Computed values

Compound	Space group	System	Theory	Result
MnC18N5H16O4	P-1	+3% uniaxial strain along [001]	r²SCAN+rVV10	maximum first-shell O–neighbour separation r$_{max}$ 1.462 Å
Sn$_3$GeO$_8$	Pmmm	+1% (010) biaxial strain	r2SCAN	maximum first-shell O–neighbour separation r$_{max}$ 2.140 Å; out-of-plane strain normal to (010) -0.409 %
B-tantalum pentoxide	-	+1.5% (001) biaxial strain	HSE06	maximum first-shell O–neighbour separation r$_{max}$ 2.163 Å; out-of-plane strain normal to (001) -1.149 %
MgZn3O4	Pmc21	-	r2SCAN	maximum first-shell O–neighbour separation r$_{max}$ 1.988 Å
Ba$_4$NiBiO$_8$	Cmmm	[001] axis strained uniaxially by +3%	r2SCAN	maximum first-shell O–neighbour separation r$_{max}$ 2.158 Å; mean lateral strain ε$_{lat}$ -0.693 %
CdSnO2	Pmm2	-	r²SCAN+D3(BJ)	maximum first-shell O–neighbour separation r$_{max}$ 2.268 Å
Ca$_2$Al$_2$O$_5$ (dicalcium aluminate)	Ima2	-	HSE06	maximum first-shell O–neighbour separation r$_{max}$ 1.894 Å
Na$_3$Mn$_2$BiO$_6$	C2	+1.5% (001) biaxial strain	r2SCAN	maximum first-shell O–neighbour separation r$_{max}$ 2.014 Å; out-of-plane strain normal to (001) -0.844 %
C$_{18}$H$_{24}$N$_2$O$_4$	P$\bar{1}$	pressurized to 1 GPa	HSE06+D3	maximum first-shell O–neighbour separation r$_{max}$ 1.276 Å
CF-type monocalcium aluminate	-	pressurized to 16 GPa	r2SCAN	maximum first-shell O–neighbour separation r$_{max}$ 1.925 Å; change in cell volume -6.515 %
C$_5$H$_{16}$N$_2$O$_{10}$P$_2$	P$\bar{1}$	pressurized to 1 GPa	rVV10	maximum first-shell O–neighbour separation r$_{max}$ 1.693 Å; change in cell volume -3.206 %
C$_5$FeO$_5$	C2/c	-	r²SCAN+D3(BJ)	maximum first-shell O–neighbour separation r$_{max}$ 1.145 Å
C$_4$H$_{10}$N$_2$O$_2$	Pnma	+0.8% (100) biaxial strain	HSE06+D3	maximum first-shell O–neighbour separation r$_{max}$ 1.262 Å; out-of-plane strain normal to (100) -0.695 %
PbTi$_3$O$_7$	P2$_1$/m	[100] axis strained uniaxially by -1%	r2SCAN	maximum first-shell O–neighbour separation r$_{max}$ 2.264 Å; mean lateral strain ε$_{lat}$ 0.255 %
CO$_2$ (carbon dioxide)	Pbcn	-	HSE06+D3	maximum first-shell O–neighbour separation r$_{max}$ 1.162 Å
C$_6$H$_{10}$N$_2$O$_4$	Ibam	pressurized to 6 GPa	HSE06+D3	maximum first-shell O–neighbour separation r$_{max}$ 1.262 Å; change in cell volume -13.94 %
Al$_2$Ti$_2$O$_7$	C2/c	pressurized to 3 GPa	r2SCAN	maximum first-shell O–neighbour separation r$_{max}$ 1.974 Å; change in cell volume -2.698 %
orthorhombic perovskite calcium zirconate	-	[010] axis strained uniaxially by +0.8%	r2SCAN	maximum first-shell O–neighbour separation r$_{max}$ 2.448 Å; mean lateral strain ε$_{lat}$ -0.179 %
Ge2N2O	Imm2	-1% biaxial strain in the (100) plane	PBEsol	maximum first-shell O–neighbour separation r$_{max}$ 1.765 Å; out-of-plane strain normal to (100) 0.129 %
Bi2RuTiO6	C2/m	at 8 GPa	r2SCAN	maximum first-shell O–neighbour separation r$_{max}$ 1.988 Å; change in cell volume -5.348 %
Ca$_2$MnO$_3$	Immm	[010] axis strained uniaxially by +3.6%	r2SCAN	maximum first-shell O–neighbour separation r$_{max}$ 2.446 Å; mean lateral strain ε$_{lat}$ -0.748 %
La$_2$TaNbO$_8$	C2	-0.8% (100) biaxial strain	HSE06	maximum first-shell O–neighbour separation r$_{max}$ 1.936 Å
KAsHf$_2$O$_6$	Amm2	pressurized to 9 GPa	r2SCAN	maximum first-shell O–neighbour separation r$_{max}$ 2.199 Å; change in cell volume -5.152 %
C4H12F4O2Se2Sn2	P-1	at 0.5 GPa	r²SCAN+D3(BJ)	maximum first-shell O–neighbour separation r$_{max}$ 1.715 Å; change in cell volume -3.362 %